HSE06 on r²SCAN geometries run on amorphous In-Ga oxide (In:Ga = 2:1), O atom (bonded to 1 In and 2 Ga; 2.79 Å from the defect) at an O vacancy with one H 2.8 Å away (charge -1; as H on metal; the missing O was bonded to 2 In and 2 Ga; the metals nearest to the vacant site are In at 1.8 Å, Ga at 1.9 Å, In at 2.2 Å, Ga at 2.5 Å and Ga at 3.6 Å) (remark: such values missed their lab check; a learned potential made the glass; metals trap two of the electrons, and in HSE06 such forms are almost never as stable as charge +1; includes a lasting rearrangement of the glass) finished: ¹⁷O quadrupolar coupling constant C_Q = 4.58 MHz
PBEsol run on hydroxylated monoclinic HfO2(-111), with 2.3 terminal OH and 2.3 bridging OH per nm², band of the C-C stretch of CH3 bonded to C (mixed with the C-C stretch of CH2 bonded to C and Si; one mode per cell) at the reacting site after the step O-H* + Si(nPr)Cl3 → O-Si(nPr)Cl2* + HCl, 1.3 nm² cell (remark: not checked against measurements; the product may have lower forms) finished: IR intensity per cell with the field normal to the surface = 1.8 km/mol
transition-state theory on RPBE with PBEsol's prefactor run on isolated Mg adatom at a close-packed step edge of Rh(100) (remark: the same calculation in r2SCAN+rVV10 missed its lab check on barriers) finished: terrace hopping rate per path at 25 °C = 19000 s⁻¹, terrace hopping rate per path at 100 °C = 930000 s⁻¹, terrace hopping rate per path at 250 °C = 7.8e+07 s⁻¹, terrace hopping rate per path at 400 °C = 9.1e+08 s⁻¹
HSE06-D3(BJ)//r²SCAN+rVV10 run on AlN(10-10) facet whose top Al atoms each carry one NH2 and whose top N atoms each carry one H, etch step *NH + HI(g) → I (held as an anion, near the surface but with no covalent bond to it) + *NH-H (HI splitting its H-I bond), 0.93 nm² cell finished: calculated gap between the highest occupied and lowest unoccupied levels of the thin slab before reaction, including surface states = 4.91 eV, E_HOMO − E_vac of the slab before reaction = -5.93 eV, vacuum-aligned LUMO level of the starting slab = -1.01 eV
PBE0-D3(BJ) on r²SCAN+rVV10 geometries run on MgAl2O4 (amorphous), one Ar atom, at one cell's bottleneck, in a ring of 4 Al, 1 Mg and 5 O atoms, centred 1.36 Å from the nearest atom of the undisturbed glass, closest contact Ar to O 2.37 Å (remark: not checked against measurements; a learned potential made the glass; bonds of the glass change; a lower path may be missing) finished: permeation energy barrier ΔE_perm (top of the easiest pathway through the glass, with the free gas as zero) = 4.73 eV, E_TS − E_min for diffusion (TS: highest point of the easiest path through the glass, min: lowest-energy site) = 2.75 eV
PBEsol on HSE06 geometries run on gallium nitride, defect pair of substitutional phosphorus on the nitrogen site and substitutional phosphorus on the nitrogen site (PN–PN), charge +1, spin 1/2, about Cs symmetry (remark: this charge is never the stable one) finished: total spin population on the Ga atoms = 0.17 electrons, total spin population on the N atoms = 0.35 electrons, total spin population on the P atoms = 0.48 electrons
ωB97M-V/C-PCM//B3LYP-D4 run on H3PO4 + AlCl2(NH2)(H2O) reaction leading to NH3 + P(O)(OH)2(OAlCl2(H2O)) in an aqueous medium, undissociated molecules at 1 mol/L in pure water, no explicit solvent (remark: checked against only a few measurements) finished: Δ_rG(25 °C) = 1.8 kJ/mol
transition-state theory on CCSD(T)//PBE0-D3(BJ) run on gas-phase reaction NiCp2 + H2O → NiCp(OH) + CpH (remark: not checked against measurements; the program warned about an electronic state; the barrier from the reactants' complex may be much higher) finished: log10 of the pseudo-first-order rate constant in s⁻¹ at 100 Pa of co-reactant and 200 °C = -10.9, log10 of the pseudo-first-order rate constant in s⁻¹ at 100 Pa of co-reactant and 300 °C = -8.4, log10 of the pseudo-first-order rate constant in s⁻¹ at 100 Pa of co-reactant and 400 °C = -6.6
LAK on r²SCAN geometries run on amorphous indium zinc oxide with an atomic In:Zn ratio of 1:5, Zn atom (bonded to 4 O; 4.00 Å from the defect) at an O vacancy holding two H (charge +2; as one H on metal and a hydroxyl; the missing O was bonded to 2 In and 2 Zn; nearest metals Zn at 1.9 Å, Zn at 1.9 Å, In at 2.6 Å, In at 2.9 Å and Zn at 3.3 Å) (remark: such values missed their lab check; a learned potential made the glass) finished: C_Q(⁶⁷Zn) = -21.4 MHz
ωB97X-D3(BJ) run on protonolysis reaction GeH4(g) + CH3CH(CH3)OH(g) → GeH3OCH(CH3)2(g) + H2(g) finished: newly formed Ge–O bond distance in product 1 = 1.78 angstrom, MBO(Ge–O) for the new bond in the first product = 0.99, Hirshfeld partial charge on the Ge atom of the first product = 0.37 e, H–H bond distance (new bond, second product) = 0.76 angstrom, Mayer bond order of the newly formed hydrogen–hydrogen bond in the second product = 1.00
r²SCAN on r²SCAN+rVV10 geometries run on α-cristobalite SiO2(101) with 4.9 single silanols per nm², surface O atom (bonded to Si, and to Co of the adsorbate; 0.4 Å below the adsorbate-free surface's top heavy atom) beside the adsorbed product of the step O-H* + Co(iPr-amd)2 → O-Co(iPr-amd)* + HiPr-amd (iPr-amd = N,N'-diisopropylacetamidinato), coverage 0.61 per nm² (remark: the product may have lower forms) finished: ground-state Bader charge of O = -1.48 e, final-state partial charge on O from Bader analysis, including the charge of the core hole = -0.85 e
r²SCAN run on Ta on Pd's site in amorphous Pd80Si20, mean over sites (remark: a learned potential made the glass) finished: QTAIM charge of Ta = 1.59 e, Bader volume of Ta = 13.0 Å3, atomic magnetic moment of Ta = 0 μB, nearest-neighbour distance from Ta = 2.60 angstrom
LAK on r²SCAN geometries run on amorphous indium gallium oxide with an atomic In:Ga ratio of 1:5, Ga atom (neighbours O at 1.81, 1.87, 1.88 and 1.89 Å; nearest metal Ga at 2.95 Å; 4.23 Å from the defect) at an O vacancy holding one H (charge 0; as H on metal; the missing O was bonded to 3 Ga; nearest metals Ga at 1.8 Å, Ga at 2.1 Å, Ga at 2.1 Å, In at 3.2 Å and Ga at 3.4 Å) (remark: a learned potential made the glass; it may ionize in a larger cell; this form is never the stable one in HSE06) finished: N_s↑ − N_s↓ in the atom's PAW sphere = 0.004 electrons, p-orbital spin population in the atom's PAW sphere = 0.003 electrons, d component of the site-projected spin magnetisation (PAW sphere) = 0.000 electrons
r²SCAN run on tantalum nitride (P-62m, No. 189), calcium diffusion by exchange with a vacancy, on Ta's site, paired with a vacancy of Ta, rich limits set by the pure elements or spontaneous vacancies, ignoring other compounds (remark: this method missed its lab check; may not be converged with the cell's size; diffusion in real samples may be far faster) finished: E_a for diffusion, equilibrium c_v, Ta-rich = 7.02 eV, E_a for diffusion, equilibrium c_v, N-rich = 4.32 eV
r²SCAN+rVV10//rev-vdW-DF2 run on CH3CH2CH2* → CH3CH2CH* + H*, Al/Cu-terminated θ-CuAl2(101) (remark: not checked against measurements) finished: reaction energy for separately adsorbed reactants and products = 0.46 eV
rev-vdW-DF2 run on MoO2Br2 adsorbed on Mo(321) precovered with 12.6 NH per nm², 1.11 nm² cell (remark: this method missed its lab check on clean surfaces; it may split as it lands; a ligand has nearly left the adsorbed molecule; an adsorbed state may be short-lived) finished: shift in adsorption energy vs. the clean surface (positive if weaker) = 2.83 eV
HSE06 run on HZO (Pc, No. 7), substitutional manganese on the hafnium site (MnHf), polar orthorhombic phase, Hf and Zr in alternate (001) planes, charge 0, spin 3/2, about C1 symmetry, nucleus: O with 1 Mn at 1.92 Å, 1 Hf at 2.23 Å and 1 Zr at 2.24 Å, 1.92 Å from the atom with the most spin finished: p-orbital spin population in the atom's PAW sphere = -0.016 electrons
r²SCAN-D4//rev-vdW-DF2 run on solid Mo(dmamp)2(NtBu)2, molecular crystal, space group P-1, 2 formula units per primitive cell, hypothetical packing copied from the W analogue (remark: the same calculation in rev-vdW-DF2 missed its lab check on differences between like compounds; melting and decomposition are ignored; this method overstates metal-organics' vapor pressures, on average over tenfold) finished: common logarithm of the equilibrium vapor pressure in Pa at 25 °C = -0.9, common logarithm of the equilibrium vapor pressure in Pa at 100 °C = 3.0, common logarithm of the equilibrium vapor pressure in Pa at 150 °C = 4.7, common logarithm of the equilibrium vapor pressure in Pa at 200 °C = 6.1, T_subl at p_sat = 1 Torr = 354 K
PBEsol run on non-polar orthorhombic (Pbcn) Hf0.5Zr0.5O2 with Sc on 6.25% of the cation sites and H on 3.12% of the anion sites, stress-free, one quasi-random Hf15Zr15Sc2O62H2 cell (remark: not checked against measurements) finished: ΔE relative to the polar Pca2_1 phase = 99.5 meV per formula unit
ωB97M-V/SMD//B3LYP-D4 run on aqueous cleavage of the Si-H bond of SiH-H on an edge of a ten-atom cage cut from silicon and capped with H, as on a (100) face (a cluster model of silicon) by acid hydrolysis with H3O⁺, 3 further explicit waters, etchant at 1 mol/L, direct path with no adduct (remark: this method missed its lab check; probably too high, as the hydronium must stay beside the bond) finished: electronic energy ΔE of the prereaction complex referenced to the free reactants = -22.3 kJ/mol, electronic energy of the transition state relative to the separated reactants, Si-O forms, Si-H breaks and 2 H transfers = 79.0 kJ/mol, product complex (PC) electronic energy relative to infinitely separated reactants = -49.2 kJ/mol
HSE06 run on zinc-blende SiGe, defect pair of substitutional boron on the silicon site and the fluorine interstitial (B_Si–F_i), an ordered alloy, charge -1, spin 1/2, about C3v symmetry, nucleus: F with 1 B at 1.43 Å, part of the defect, 2.2 Å from the atom with the most spin (remark: this charge is never the stable one; probably depends on the cell's size) finished: N↑ − N↓ in the atom's Voronoi cell = 0.036 electrons, N_s↑ − N_s↓ in the atom's PAW sphere = 0.004 electrons, p-orbital spin population in the atom's PAW sphere = 0.007 electrons
RPBE//rev-vdW-DF2 run on the reaction O2* → 2 O* on Si-terminated tetragonal WSi2(112) precovered with 12.9 O per nm², 1.24 nm² cell (remark: the surface itself rearranges; the layer rearranges into a higher form than its reference, and a lower one may exist; it may split as it lands; may include a further rebuilding of the surface) finished: forward activation barrier from the adsorbed reactant = 0.54 eV
r²SCAN on HSE06 geometries run on 4H-silicon carbide, defect pair of substitutional vanadium on the silicon site and a silicon vacancy defect, 4H polytype, charge -1, spin 1, on the hexagonal site of Si and the quasi-cubic site of Si, about Cs symmetry, nucleus: Si with 4 C at 1.84 to 1.90 Å, 1.84 Å from the atom with the most spin, mean of 2 alike finished: N↑ − N↓ in the atom's Voronoi cell = 0.007 electrons
r²SCAN run on a-InGaZnO (In:Ga:Zn = 1:4:1), O atom (bonded to 2 Ga and 1 Zn; 2.88 Å from the defect) at interstitial H (charge -1; as H on metal; nearest metals Ga at 1.6 Å, Zn at 2.4 Å, Ga at 2.8 Å, Zn at 2.9 Å and Ga at 3.0 Å) (remark: not checked against measurements; a learned potential made the glass; usually not the lowest form at this charge; without the cell's charged background, about 0.2 eV higher per unit of positive charge; with the core hole its sign may differ) finished: O 1s XPS binding energy shift (initial-state approximation) referenced to the mean of all O sites in the defect-free film = -0.21 eV, change in the atom's initial-state O 1s binding energy on introducing the defect = 0.11 eV
r²SCAN run on titanium (P6_3/mmc, No. 194), substitutional nickel (NiTi) finished: Ni magnetic moment = 0 μB, defect relaxation volume = -8.6 Å3, d_min(Ni-Ti) = 2.78 angstrom
LAK with a full core hole on r²SCAN geometries run on InGaZnO4 (amorphous, low density, 5.53 g/cm³), O atom (neighbours Zn at 1.90 Å (which has 4 O), Ga at 1.96 Å (6 O), In at 2.09 Å (6 O)), defect-free, quenched sample 7, 1 eV broadening, energy scale calibrated to ZnO's measured peak (remark: such values missed their lab check; a learned potential made the glass) finished: O K-edge XANES onset energy at σ = 0.25 Mb = 531.37 eV, centroid energy of the O K-edge absorption spectrum between 528 and 548 eV = 538.72 eV, energy of the 1st of 5 peaks in the oxygen K-edge X-ray absorption spectrum = 533.6 eV, energy of the 2nd of 5 maxima in the oxygen K-edge X-ray absorption spectrum = 536.9 eV, O K-edge XAS peak energy E_peak (3rd of 5) = 539.2 eV, 4th peak energy in O K-XANES (of 5 peaks) = 541.4 eV
transition-state theory with Eckart tunneling on ωB97M-V//ωB97X-D3(BJ) run on gas-phase reaction MoCp2 + SiH(OSiH3)3 → MoH(Si(OSiH3)3)Cp2, second reactant: a molecular model of a hydride; surface modeled: silica (remark: not checked against measurements; spin-contaminated; needs a change of spin, so may be far slower; another path, which needs no crossing of spins, may set the rate) finished: log10 P_rxn (per collision, singlet channel, T = 100 °C, high-pressure limit) = -8.5, log10 P_rxn (per collision, singlet channel, T = 200 °C, high-pressure limit) = -8.0, log10 P_rxn (per collision, singlet channel, T = 300 °C, high-pressure limit) = -7.6, log10 P_rxn (per collision, singlet channel, T = 400 °C, high-pressure limit) = -7.3
harmonic transition-state theory on r²SCAN+rVV10//rev-vdW-DF2 run on Ru(CH3)(CO)2* dissociation into Ru(CH3)(CO)* and CO* on Ru(0001) (remark: the same calculation in rev-vdW-DF2 missed its lab check on barriers; a ligand is bound by another atom than usual) finished: log10 k_f(200 °C) in s⁻¹ = 10.0, log10 k_f(300 °C) in s⁻¹ = 10.6, log10 k_f(400 °C) in s⁻¹ = 11.0
PBEsol on HSE06 geometries run on alpha-Al2O3 (R-3c), C on Al's site next to Si on Al's site, charge -1, spin 1/2, about C1 symmetry finished: total spin population on the Al atoms = 0.03 electrons, total spin population on the C atoms = 0.66 electrons, total spin population on the O atoms = 0.30 electrons, total spin population on the Si atoms = 0.01 electrons
RPBE//rev-vdW-DF2 run on reaction Mo(CH3NCH2)(N(CH3)2)* → Mo(N(CH3)2)* + CH3NCH2* on Mo/Si-terminated tetragonal MoSi2(110) (remark: this method puts whole depositions too far uphill) finished: reaction energy for separately adsorbed reactants and products = 0.32 eV
RPBE//r²SCAN+rVV10 run on Ta(110) with 3.3 Br per nm² on its terrace, etch step *TaBr + *Br → TaBr2(g) (the Ta is an adatom, and takes Br from the terrace), 1.23 nm² cell (remark: not checked against measurements; its electronic state is in doubt; the saddle may be that of another motion) finished: activation energy barrier = 0.49 eV, reverse activation energy from the adsorbed products = 0.14 eV
HSE06 on r²SCAN geometries run on Si3Ge (P-4m2) with a substitutional In concentration of 3.8×10²⁰/cm³ (3.12% of Ge lattice sites), ordered alloy, periodic array of neutral dopants, at the undoped r2SCAN lattice, no spin-orbit coupling (remark: not checked against measurements) finished: energy of the conduction-band valley on the Γ→Z line at 0.33 of its length relative to the CB minimum, undoped host = 0.180 eV, change in the conduction valley energy at 0.33 of the Γ→Z path relative to the band edge due to doping = 0.000 eV